Computed values

Task: estimate the r2SCAN ΔSCF result for an O atom (of a hydroxyl; neighbours Ga at 2.09 Å (which has 5 O), In at 2.11 Å (5 O), Zn at 2.23 Å (5 O); H at 0.991 Å; 0.99 Å from the defect) at interstitial H (charge +1; as a hydroxyl; nearest metals In at 2.5 Å, Ga at 2.6 Å, Ga at 2.7 Å, Zn at 2.7 Å and In at 3.0 Å) in amorphous InGaZnO4 (remark: a learned potential made the glass; without the cell's charged background, about 0.2 eV higher per unit of positive charge).
Answer: core-level O 1s binding-energy shift (relative to its element's mean in the defect-free film) 1.57 eV